[rev-vdW-DF2//r2SCAN+rVV10] a-HfO2 with a surface OH coverage of 6.7 per nm², reaction [C6H13S]* + HfCp(NMe2)3 → NMe2* + [C6H13S]Hf(C5H5)(NMe2)2 (HfCp(NMe2)3 = (cyclopentadienyl)tris(dimethylamido)hafnium) at a full inhibitor layer of hexanethiol (bound by HexSH + OH* → C6H13S* + H2O; 4.2 per nm²), less one molecule per cell,, 1.19 nm² of surface per supercell (remark: not checked against measurements; one patch of a glass that a learned potential made): reaction energy (from the separated reactants to the adsorbed products) = -0.76 eV, reaction energy (from the separated reactants to the separated products) = 0.04 eV
[ωB97M-V//PBE0-D3(BJ)] gaseous [VBr4]2 (remark: a ground state's spin is unsure): ground-state spin multiplicity = 3
[PBEsol ΔSCF on r2SCAN+rVV10 geometries] bare NiSi(010), in the setting Pnma, whose b is the shortest axis, Ta atom (in Cl3Ta; bonded to 3 Cl, and to Si and 2 Ni of the surface) of reacted TaCl5 (split into Cl3Ta (on Ni and Si) and 2 × Cl (on Si)), coverage 0.89 per nm² (remark: its lab check passed, but had no case like this; the thin slab distorts; the surface is metastable, as it has a lower form; its calibration, in a metal, may not carry over; other products may be lower; less sure for a transition metal in a compound): core-level Ta 4f7/2 binding energy (from the Fermi level, calibrated to one measured line) = 24.08 eV
[HSE06] Al2O3 on SiO2 (both amorphous), O atom (bonded to 2 Al at 1.73 to 1.74 Å with an angle of 104°; 5.4 Å into the amorphous Al2O3 from the interface) in a stack (remark: one small model of the interface): intrinsic-atomic-orbital (IAO) charge of O (ground state) = -0.93 e
[RPBE] regular Si-N bond near the interface of nitrided SiO2 on the polar faces of 4H-SiC, 0.3 Å into the amorphous SiO2 from interface 1, the Si face, (0001), of 4H-SiC against nitrided SiO2, total charge 0, reaction: Si-N + H2 → Si-H + H-N (remark: one path at one site in one model; not checked against measurements): energy of the initial state relative to the neutral site alone and H2 in the gas = 0.99 eV, energy of the final state relative to the neutral site alone and H2 in the gas = 1.74 eV
[transition-state theory on ωB97M(2)//ωB97M-V] gas-phase reaction PbEt4 → PbHEt3 + C2H4 (remark: not checked against measurements): log10 of the high-pressure rate constant in s⁻¹ (200 °C) = -20.0, log10 of the high-pressure rate constant in s⁻¹ (300 °C) = -14.2, log10 of the high-pressure rate constant in s⁻¹ (400 °C) = -10.2
[CCSD(T)//ωB97X-D3(BJ)] gaseous Cr(CO)2, name: dicarbonylchromium: vertical ionization energy = 5.59 eV, adiabatic ionization energy = 5.30 eV
[rev-vdW-DF2] the reaction Ni(CH2CHCH2)Cp(g) + 2/3 Si3H8(g) → NiSi2(s) + 4 C2H2(g) + 11/3 H2(g) (remark: this method missed its lab check, putting depositions too far uphill): electronic reaction energy = 6.66 eV, reaction free energy with each gas at 1 bar (200 °C) = 2.20 eV, reaction free energy with each gas at 1 bar (300 °C) = 1.40 eV, reaction free energy with each gas at 1 bar (400 °C) = 0.59 eV
[transition-state theory on r2SCAN+rVV10] amorphous Si3N4, surface groups: 4.3 NH2/nm² + 4.3 NH/nm², (cyclopentadienyl)tris(dimethylamido)hafnium adsorbed on a full inhibitor layer of methanesulfonic acid (bound by MeSO3H + NH2* → CH3SO3* + NH3; 3.4 per nm²), less one molecule per cell,, 1.16 nm² of surface per supercell (remark: not checked against measurements; one patch of a glass that a learned potential made; the slab has a lower form; with estimated vibrations): Arrhenius activation energy of molecular desorption (250 °C) = 0.85 eV, log10 of the prefactor of molecular desorption in s⁻¹ (250 °C) = 19.1, log10 of the rate constant of molecular desorption in s⁻¹ (150 °C) = 8.9, log10 of the rate constant of molecular desorption in s⁻¹ (250 °C) = 10.9, log10 of the rate constant of molecular desorption in s⁻¹ (350 °C) = 12.2
[ωB97M-V//ωB97X-D3(BJ)] gas-phase dissociation GeCl3(OiPr)⁻ → GeCl3⁻ + OiPr (remark: not checked against measurements): dissociation energy at 0 K = 1.45 eV
[r2SCAN] monoclinic InGaZnO4 in #10, Nb incorporated on the Ga sublattice, Ga and Zn ordered in rows, charge +2, atom: Zn with 4 O at 1.93 to 2.05 Å, 3.3 Å from the defect: Bader charge of Zn (ground state) = 1.32 e, change in the Bader charge of Zn (from the perfect crystal) = -0.01 e
[BEEF-vdW on rev-vdW-DF2 geometries] α-cristobalite SiO2(101) with 4.9 single silanols per nm², ordered monolayer of the aminosilane C6H17NSi (O-H* + R-SiMe2(NMe2) → O-SiMe2R* + HNMe2, R = ethyl), 2.45 molecules per nm², 2 per cell (remark: not checked against measurements): reaction energy per molecule (from the uncoated surface and the gas, negative if favourable) = -1.07 eV
[optB88-vdW//rev-vdW-DF2] decomposition of adsorbed Al(CH3CH(CH2)CH3)F2 to surface-bound Al(CH3CH(CH2)CH3)F and one F adatom on the Al-terminated (100) surface of RuAl (remark: this method puts whole depositions too far uphill): reaction energy (each species adsorbed separately) = 0.82 eV
[optB88-vdW//rev-vdW-DF2] the reaction CH2NH* → CH2N* + H* on Al/Ir-terminated IrAl(110) (remark: the same calculation in rev-vdW-DF2 missed its lab check): activation barrier from the adsorbed reactant = 1.18 eV, energy of the transition state relative to the gas-phase reactant = -0.41 eV
[optB88-vdW//PBE0-D3(BJ)] the gas-phase reaction Al(CH2CHCH2)Cl2 → Al(CH2CHCH)Cl + HCl (remark: not checked against measurements): reaction enthalpy at 298 K = 236.1 kJ/mol
[r2SCAN] substitutional N on the O site in amorphous In-Zn-O (In:Zn = 1:2), O site originally coordinated by four Zn atoms at 1.88, 1.92, 1.94 and 2.12 Å (remark: a learned potential made the glass; not checked against measurements, and a related check on crystals missed; a single hole may be bound too weakly; one site in one model): transition level below conduction band (+1/0) = 0.51 eV, transition level above valence band (+1/0) = 0.40 eV
[HSE06 on r2SCAN geometries] crystalline germanium (Fd-3m) with 6.8×10²⁰ cm⁻³ of indium impurities occupying 1.56% of the lattice sites, periodic neutral impurities, r2SCAN lattice of the undoped host, spin-orbit coupling neglected, conduction band minimum taken at the L point (remark: not checked against measurements): number of free holes per dopant = 1
[transition-state theory on r2SCAN+rVV10] a-Al2O3 with a surface OH coverage of 7.2 per nm², reaction Si(nBu)(OH)3 → C4H11O3Si* + H* (by O-H scission; Si(nBu)(OH)3 = butyltrihydroxysilane), 1.11 nm² supercell, gas pressure 10 Pa (remark: this method missed its lab check on sticking probabilities; crowded by its periodic images; one patch of a glass that a learned potential made; the product can fall back, so it assumes a further step that takes 1 s; the slab has a lower form): log10 of the net rate per site in s⁻¹, ignoring competing reactions (150 °C) = -5.3, log10 of the net rate per site in s⁻¹, ignoring competing reactions (250 °C) = -4.3, log10 of the net rate per site in s⁻¹, ignoring competing reactions (350 °C) = -4.7, log10 of the net rate per site in s⁻¹, ignoring competing reactions (450 °C) = -6.3
[r2SCAN on r2SCAN+rVV10 geometries] Al substituting for Hf at the 180° domain wall on (100) in ferroelectric orthorhombic (Pca2_1) Hf0.5Zr0.5O2, tetragonal pattern preserved, polar layers aligned, layered cation ordering alternating along c, charge state -1, defect at (0, 0, 0) in the nonpolar parent cell, one defect per 51 Å² of wall area (remark: not checked against measurements; the two domains differ here, though by symmetry they shouldn't; uncorrected for its images' field, which can attract the wall): size of its energy difference between the two domains = 0.033 eV
[transition-state theory on r2SCAN+rVV10] clean (111) facet of Cu, reaction RuO4 → RuO3* + O* at a full inhibitor layer of diethyl sulfide (bound by Et2S → C4H9S* + ½ H2; 2.7 per nm²), less one molecule per cell,, 1.48 nm² supercell, gas pressure 10 Pa (remark: not checked against measurements; the product can fall back, so it assumes a further step that takes 1 s; with estimated vibrations): log10 of the net rate per site in s⁻¹, ignoring competing reactions (150 °C) = -6.5, log10 of the net rate per site in s⁻¹, ignoring competing reactions (250 °C) = -5.1, log10 of the net rate per site in s⁻¹, ignoring competing reactions (350 °C) = -4.2
[r2SCAN+rVV10] Se replacing one W atom in an isolated Janus WSSe monolayer of 2H type (remark: an unsure charge correction; such values missed their lab check): transition level above valence band (-1/-2) = 2.38 eV, transition level below conduction band (-1/-2) = -0.53 eV, transition level relative to the vacuum level (-1/-2) = -3.28 eV
[a collision-limit estimate on PBE0-D3(BJ) with Lindemann falloff] gas-phase reaction Al(acac)(CH3)2 → Al(CH3)2 + acac, acac: acetylacetonate (remark: not checked against measurements): log10 of an upper bound on the rate constant in s⁻¹ (300 °C, in 100 Pa of N2) = -29.9
[PBEsol on r2SCAN geometries] tetragonal Ti2N in #136, W impurity, chemical potentials bounded by the elemental phases or spontaneous vacancy formation, competing compounds not considered (remark: not checked against measurements): equilibrium activation energy of diffusion as an interstitial, from its most stable site (Ti-rich) = 5.47 eV, equilibrium activation energy of diffusion as an interstitial, from its most stable site (N-rich) = 7.68 eV
[PBEsol on HSE06 geometries] diamond cubic Si in Fd-3m, N on Si's site next to Sn on Si's site, charge 0, spin 1/2, about C3v symmetry, nucleus: Si with 4 Si at 2.35 to 2.37 Å, 7.63 Å from the atom with the most spin, mean of 3 alike (remark: rough, as it's sensitive to the k-mesh; the isotropic part lacks core polarization): isotropic ²⁹Si hyperfine coupling a = -12.9 MHz, axial ²⁹Si hyperfine coupling b (A∥ = a + 2b) = -0.50 MHz